Calculated properties

We ran DFT-r2SCAN on Mg₂Hg₂Al (space group I4mm, tetragonal) and found that its maximum phonon frequency ω_max at the Gamma point (no NAC) is 232 1/cm. When LaZn5 (space group P6/mmm) is calculated with DFT-r2SCAN, the maximum phonon frequency ω_max at the Gamma point (no NAC) is 218 1/cm, the wavenumber of the softest optical phonon is 91 1/cm and the ν(La) for oscillation in unison with its own images is 112 1/cm. When K₂Ga₂As₂O₇ (space group R3̄m, rhombohedral) is calculated with DFT-r2SCAN, the maximum phonon frequency ω_max at the Gamma point (no NAC) is 977 1/cm, the frequency ω of the phonon with the highest infrared intensity is 643 1/cm, the fraction of the total IR intensity in the strongest line is 60 %, the integrated intensity of the strongest infrared band is 4032 km/mol per formula unit and the volume-normalized sum of all IR mode intensities is 29.55 km/mol per Å³. When NaPdH₃ (space group Pm3̄m, cubic) is calculated with DFT-r2SCAN, the maximum phonon frequency ω_max at the Gamma point (no NAC) is 1377 1/cm, the wavenumber of the softest optical phonon is 172 1/cm and the ν(H) for oscillation in unison with its own images is 1022 1/cm. We ran r²SCAN+rVV10 on calcite-type AlBO3 (space group R-3c) and found that its maximum phonon frequency ω_max at the Gamma point (no NAC) is 1268 1/cm, its frequency of the most intense Raman mode in the 120–400 cm⁻¹ range is 326 1/cm, its scattering efficiency S of the strongest band at Raman shifts from 120 to 400 cm⁻¹ is 0.5 10⁻⁹ per cm and steradian, its total Raman dS/dΩ (non-LO modes, 120–400 cm⁻¹) is 0.5 10⁻⁹ per cm and steradian and its area of the most intense Raman band in the 120–400 cm⁻¹ range as a percentage of the full-spectrum area is 3 %. When Ba₂SnS₃F₂ (space group Pnma, orthorhombic) is calculated with DFT-r2SCAN, the maximum phonon frequency ω_max at the Gamma point (no NAC) is 420 1/cm, the frequency of the most intense Raman mode in the 120–400 cm⁻¹ range is 282 1/cm, the scattering efficiency S of the strongest band at Raman shifts from 120 to 400 cm⁻¹ is 476.2 10⁻⁹ per cm and steradian, the total Raman dS/dΩ (non-LO modes, 120–400 cm⁻¹) is 1328.0 10⁻⁹ per cm and steradian and the area of the most intense Raman band in the 120–400 cm⁻¹ range as a percentage of the full-spectrum area is 33 %. We ran DFT-r2SCAN on SrGa₂S₄ (space group I4̄, tetragonal) and found that its maximum phonon frequency ω_max at the Gamma point (no NAC) is 380 1/cm, its frequency of the most intense Raman mode in the 120–400 cm⁻¹ range is 261 1/cm, its scattering efficiency S of the strongest band at Raman shifts from 120 to 400 cm⁻¹ is 579.3 10⁻⁹ per cm and steradian, its total Raman dS/dΩ (non-LO modes, 120–400 cm⁻¹) is 1108.7 10⁻⁹ per cm and steradian and its area of the most intense Raman band in the 120–400 cm⁻¹ range as a percentage of the full-spectrum area is 49 %. When NaAuIn₂ (space group Cmcm, orthorhombic) is calculated with DFT-r2SCAN, the maximum phonon frequency ω_max at the Gamma point (no NAC) is 189 1/cm, the wavenumber of the softest optical phonon is 51 1/cm and the ν(Na) for oscillation in unison with its own images is 148 1/cm.